Calculated properties

Crystal & Symmetry & System & Functional & Remark & Result \\
\hline
RhSi & P213 & interstitial Si, Si-Si dumbbell on Si's site, lowest such form found & RPBE + dilute-defect thermodynamics with r2SCAN vibrations & not checked against measurements & log10 of the equilibrium concentration per lattice site at 400 °C (stoichiometric crystal) -34.1; log10 of the equilibrium concentration per lattice site at 400 °C (0.2 at.% excess Rh) -38.6; log10 of the equilibrium concentration per lattice site at 400 °C (0.2 at.% excess Si) -29.5 \\
Zr4Al3 & #191 & interstitial Al (Al_i), near-⟨112⟩ Al-Al split interstitial on the Al site & r2SCAN + dilute-defect thermodynamics with r2SCAN vibrations & not checked against measurements; uses lower magnetic states in which it wasn't relaxed & log10 of the equilibrium concentration per lattice site at 400 °C (stoichiometric crystal) -30.6; log10 of the equilibrium concentration per lattice site at 400 °C (0.2 at.% excess Al) -25.9; log10 of the equilibrium concentration per lattice site at 400 °C (0.2 at.% excess Zr) -35.3 \\